Computed values

According to HSE06 hybrid DFT, Nd2Ti2O7 (P21) has an electronic permittivity of 4.66.

At the r2SCAN meta-GGA level, rock salt silver bromide shows an electronic permittivity of 5.21. Experimentally, AgBr (Fm-3m) has an electronic permittivity of 4.6.